Simulation summary

Q: What does optB88-vdW//rev-vdW-DF2 give for the reaction Ru(Me-amd)2(CO)2* → Ru(Me-amd)(CO)2* + Me-amd* on Al-terminated RuAl(100) precovered with 14.9 Al per nm² (1.61 nm² cell, Me-amd: N,N'-dimethylacetamidinate) (remark: the same calculation in rev-vdW-DF2 missed its lab check on clean surfaces' barriers; the surface itself rearranges; the layer is metastable; DFT didn't follow the whole path)?
A: The forward activation barrier from the adsorbed reactant is 0.61 eV and the ETS − E(gas-phase reactant) is -1.92 eV.

Q: What does optB88-vdW//rev-vdW-DF2 give for the reaction MoH2(EtCp)2* → MoH2(cyclo[C(CHCH3)CHCHCHCH])(EtCp)* + H* on Mo(110) precovered with 9.1 H per nm² (cell cross-section 1.75 nm^2) (remark: the same calculation in rev-vdW-DF2 missed its lab check on clean surfaces' barriers; an adsorbate's ring lies on the surface, and has nearly left its metal)?
A: The forward activation barrier from the adsorbed reactant is 0.71 eV.

Task: estimate the RPBE//rev-vdW-DF2 result for AlI₄* → AlI₃* + I* on the Al-terminated Al₃Ti(110) surface (remark: a pose with a barely broken bond is lower).
Answer: forward activation barrier from the adsorbed reactant 0.56 eV

Q: What does optB88-vdW//rev-vdW-DF2 give for the reaction Ir(MeCp)(cod)* → Ir(cyclo[C(CH2)CHCHCHCH])(cod)* + H* on Ir(111) precovered with 5.0 O per nm² (1.61 nm² cell, cod: 1,5-cyclooctadiene) (remark: the same calculation in rev-vdW-DF2 missed its lab check on clean surfaces' barriers)?
A: The forward activation barrier from the adsorbed reactant is 0.84 eV and the ΔΔE_TS (covered − clean, each vs. gas phase) is -0.14 eV.

Q: What does rev-vdW-DF2 give for dissociation of adsorbed CO into C* and O* on Rh(100) (remark: this method missed its lab check)?
A: The forward activation barrier from the adsorbed reactant is 2.00 eV and the ETS − E(gas-phase reactant) is -0.12 eV.

Task: estimate the optB88-vdW//rev-vdW-DF2 result for Si₃H₈* dissociation into SiH₃SiHSiH₃* and H* on Si-terminated NiSi₂(111) with 15.6 preadsorbed Ni atoms per nm² (cell cross-section 1.15 nm^2) (remark: the same calculation in rev-vdW-DF2 missed its lab check on clean surfaces' barriers; an adsorbate has partly split; it may split as it lands; the barrier may be far too high, as the path may not begin at the reactant's lowest pose; the top lies below the separated reactants or products).
Answer: forward activation barrier from the adsorbed reactant 0.41 eV

Task: estimate the optB88-vdW//rev-vdW-DF2 result for the reaction SiHCl3* → SiCl3* + H* on Si-terminated TaSi2(10-12) precovered with 7.9 Br per nm² (1.53 nm² cell) (remark: the same calculation in rev-vdW-DF2 missed its lab check on clean surfaces' barriers; the surface itself rearranges; the layer has a lower arrangement that the search missed; the barrier may be too high, as the path starts above the reactants' lowest state; the layer rearranges into a higher form than its reference, and a lower one may exist; may include a further rebuilding of the surface).
Answer: forward activation barrier from the adsorbed reactant 2.17 eV

Q: What does r2SCAN+rVV10//rev-vdW-DF2 give for MoCl* → Mo* + Cl* on Si-terminated Mo₃Si(110) with 5.9 O/nm² precoverage (cell cross-section 1.35 nm^2) (remark: the same calculation in rev-vdW-DF2 missed its lab check on clean surfaces' barriers; the barrier may be too high, as the path starts above the reactants' lowest state; the layer rearranges into a higher form than its reference, and a lower one may exist)?
A: The forward activation barrier from the adsorbed reactant is 1.18 eV and the ΔΔE_TS (covered − clean, each vs. gas phase) is -0.18 eV.

Task: estimate the RPBE//rev-vdW-DF2 result for the decomposition of adsorbed SiBr₃Cl to adsorbed SiBr₂Cl and adsorbed Br on the silicon-terminated (101̄1) face of hexagonal MoSi₂ (remark: the surface itself rearranges; the reactant is unbound in this method, so this means little).
Answer: forward activation barrier from the adsorbed reactant 0.89 eV

Q: What does rev-vdW-DF2 give for the reaction CoCp(CO)2* → Co(CO)2* + (Cp)* on Si-terminated CoSi2(111) precovered with 8.1 H per nm² (cell cross-section 1.49 nm^2) (remark: this method missed its lab check on clean surfaces' barriers; the layer has a lower arrangement that the search missed; DFT didn't follow the whole path)?
A: The forward activation barrier from the adsorbed reactant is 0.70 eV and the ETS − E(gas-phase reactant) is -0.68 eV.

Task: estimate the r2SCAN+rVV10//rev-vdW-DF2 result for the reaction Cu(acac)* → Cu(CH3C(O)CHC(CH2)O)* + H* on Al/Cu-terminated η2-CuAl(001) (axes b < c < a) (acac: acetylacetonate) (remark: the same calculation in rev-vdW-DF2 missed its lab check).
Answer: forward activation barrier from the adsorbed reactant 1.06 eV

Task: estimate the RPBE//rev-vdW-DF2 result for the surface reaction Ta(CH₂)* ⟶ Ta* + CH₂* over epsilon-TaN (101̄1) with N termination.
Answer: forward activation barrier from the adsorbed reactant 0.80 eV

Task: estimate the r2SCAN+rVV10//rev-vdW-DF2 result for the elementary step SiH₃CH₃* → SiH₂CH₃* + H* on the Ni/Si-terminated NiSi(111) surface precovered by 1.9 Me-amd nm⁻² (1.54 nm² cell, Me-amd: N,N'-dimethylacetamidinate) (remark: the same calculation in rev-vdW-DF2 missed its lab check on clean surfaces' barriers; the search may have missed a lower arrangement of the layer).
Answer: forward activation barrier from the adsorbed reactant 0.45 eV and ETS − E(gas-phase reactant) 0.07 eV

Q: What does r2SCAN+rVV10//rev-vdW-DF2 give for H loss from cyclo[CCCCHCHCH]* to the surface, giving cyclo[CCCCCHCH]* + H*, on Si/Ti-terminated Ti₅Si₃(0001) (remark: the same calculation in rev-vdW-DF2 missed its lab check; run without spin, with rev-vdW-DF2's change with spin added; the program warned about an electronic state)?
A: The forward activation barrier from the adsorbed reactant is 2.49 eV.

Task: estimate the rev-vdW-DF2 result for the reaction CH2CCHNH* → CH2CCHN* + H* on Al/Cu-terminated θ-CuAl2(101) (remark: this method missed its lab check).
Answer: forward activation barrier from the adsorbed reactant 1.93 eV

Q: What does r2SCAN+rVV10//rev-vdW-DF2 give for the fragmentation of adsorbed Al(CH₂CHCH₂)(CH₃)₂ into Al(CH₂CHCH₂)(CH₃) and CH₃ adspecies on Al-terminated NiAl(100) (remark: the same calculation in rev-vdW-DF2 missed its lab check)?
A: The forward activation barrier from the adsorbed reactant is 0.25 eV and the ETS − E(gas-phase reactant) is -2.55 eV.

Q: What does r2SCAN+rVV10//rev-vdW-DF2 give for the reaction TaF5* → TaF4* + F* on Al-terminated Al3Ta(110) precovered with 2.9 I per nm² (1.4 nm² cell) (remark: the same calculation in rev-vdW-DF2 missed its lab check on clean surfaces' barriers; an adsorbed state may be short-lived)?
A: The forward activation barrier from the adsorbed reactant is 0.09 eV.

Q: What does optB88-vdW//rev-vdW-DF2 give for the reaction Mo(CO)* → Mo* + CO* on Mo/N-terminated β-Mo2N(001) (remark: the same calculation in rev-vdW-DF2 missed its lab check; an earlier saddle may be higher)?
A: The forward activation barrier from the adsorbed reactant is 0.28 eV.

Task: estimate the r2SCAN+rVV10//rev-vdW-DF2 result for the bond-breaking step that turns adsorbed CH₃F into adsorbed CH₃ plus fluorine adatom on Hf/N-terminated HfN(100) (remark: the same calculation in rev-vdW-DF2 missed its lab check; a structure isn't fully relaxed).
Answer: forward activation barrier from the adsorbed reactant 0.31 eV and ETS − E(gas-phase reactant) -0.30 eV

Task: estimate the r2SCAN+rVV10//rev-vdW-DF2 result for the reaction NiCp(NO)* → Ni(NO)* + (Cp)* on Ni-terminated δ-Ni2Si(100) (axes b < a < c) precovered with 3.8 Cl per nm² (cell cross-section 1.05 nm^2) (remark: the same calculation in rev-vdW-DF2 missed its lab check on clean surfaces' barriers; the layer rearranges into a higher form than its reference, and a lower one may exist; an adsorbate's ring lies on the surface, and has nearly left its metal; the barrier may be too high, as the path starts above the reactants' lowest state).
Answer: forward activation barrier from the adsorbed reactant 1.37 eV

Task: estimate the r2SCAN+rVV10//rev-vdW-DF2 result for the reaction cyclo[CCHCHCHCH]* → CHCHCHCHC* on Si-terminated HfSi(210) (axes b < c < a) (remark: the same calculation in rev-vdW-DF2 missed its lab check; a much lower path may exist).
Answer: forward activation barrier from the adsorbed reactant 1.92 eV

Task: estimate the rev-vdW-DF2 result for the reaction Al(iPr-amd)I* → AlI* + iPr-amd* on Al-terminated Ni2Al3(10-11) (iPr-amd: N,N'-diisopropylacetamidinate) (remark: this method missed its lab check).
Answer: forward activation barrier from the adsorbed reactant 1.54 eV

Q: What does rev-vdW-DF2 give for the reaction Si2Cl6* → 2 SiCl3* on Co/Si-terminated CoSi(100) precovered with 2.6 Me-amd per nm² (1.56 nm² cell, Me-amd: N,N'-dimethylacetamidinate) (remark: this method missed its lab check on clean surfaces' barriers; the barrier may be too high, as the path starts above the reactants' lowest state; the barrier may be too low, as DFT didn't follow the whole path)?
A: The forward activation barrier from the adsorbed reactant is 1.34 eV and the ETS − E(gas-phase reactant) is 0.00 eV.

Q: What does optB88-vdW//rev-vdW-DF2 give for the elementary step NHN* + * → NH* + N* on Pt(111) (remark: the same calculation in rev-vdW-DF2 missed its lab check)?
A: The forward activation barrier from the adsorbed reactant is 1.87 eV.

Task: estimate the optB88-vdW//rev-vdW-DF2 result for the reaction AlCpI2* → AlI2* + (Cp)* on Al-terminated D023-ZrAl3(110) (remark: the same calculation in rev-vdW-DF2 missed its lab check).
Answer: forward activation barrier from the adsorbed reactant 0.40 eV and ETS − E(gas-phase reactant) -2.08 eV

Task: estimate the optB88-vdW//rev-vdW-DF2 result for CH₃CH₂I* → CH₂CH₂I* + H* on Ru(0001) precovered with 2.9 PF₃/nm² (cell cross-section 1.02 nm^2) (remark: the same calculation in rev-vdW-DF2 missed its lab check on clean surfaces' barriers).
Answer: forward activation barrier from the adsorbed reactant 1.04 eV

Q: What does RPBE//rev-vdW-DF2 give for the reaction AlH3(N(CH3)3)* → AlH2(N(CH3)3)* + H* on Al/Sc-terminated Al3Sc(111) precovered with 5.2 I per nm² (cell cross-section 1.16 nm^2) (remark: the layer rearranges into a higher form than its reference, and a lower one may exist; the reactant is unbound in this method, so this means little)?
A: The forward activation barrier from the adsorbed reactant is 0.11 eV.

Task: estimate the rev-vdW-DF2 result for the reaction AlI3* → AlI2* + I* on Al-terminated γ-TiAl(110) precovered with 4.4 N(CH3)2 per nm² (cell cross-section 1.37 nm^2) (remark: this method missed its lab check on clean surfaces' barriers; the surface itself rearranges; the layer rearranges into a higher form than its reference, and a lower one may exist; the saddle has no imaginary mode on a rigid slab).
Answer: forward activation barrier from the adsorbed reactant 1.04 eV

Q: What does optB88-vdW//rev-vdW-DF2 give for the reaction Pt(CH3)3(Cp)* → Pt(CH3)3* + (Cp)* on Si-terminated PtSi(011) (axes b < a < c) precovered with 17.7 Pt per nm² (cell cross-section 1.58 nm^2) (remark: the same calculation in rev-vdW-DF2 missed its lab check on clean surfaces' barriers; an adsorbed state may be short-lived; the barrier may be far too high, as the path may not begin at the reactant's lowest pose; the surface itself rearranges)?
A: The forward activation barrier from the adsorbed reactant is 0.46 eV.

Task: estimate the RPBE//rev-vdW-DF2 result for SiHF₃* → SiHF₂* + F* on the Si-terminated Mo₅Si₃(110) surface (remark: the reactant is unbound in this method, so this means little).
Answer: forward activation barrier from the adsorbed reactant 1.13 eV

Task: estimate the optB88-vdW//rev-vdW-DF2 result for the reaction Al(CH3)3* → Al(CH3)2* + CH3* on Al/Rh-terminated RhAl(110) precovered with 15.8 Al per nm² (1.01 nm² cell) (remark: the same calculation in rev-vdW-DF2 missed its lab check on clean surfaces' barriers; the surface itself rearranges).
Answer: forward activation barrier from the adsorbed reactant 0.08 eV, reverse barrier referenced to the products adsorbed separately 0.25 eV and ETS − E(gas-phase reactant) -1.10 eV

Q: What does rev-vdW-DF2 give for the reaction SiH3Cl* → SiH3* + Cl* on Si-terminated MnP-type RhSi(011) (axes b < a < c) precovered with 4.4 CH2CHCH2 per nm² (cell cross-section 1.58 nm^2) (remark: this method missed its lab check on clean surfaces' barriers; an adsorbed state may be short-lived; the layer rearranges into a higher form than its reference, and a lower one may exist; the path may rise further; only an estimate, as no saddle converged)?
A: The forward activation barrier from the adsorbed reactant is 1.30 eV.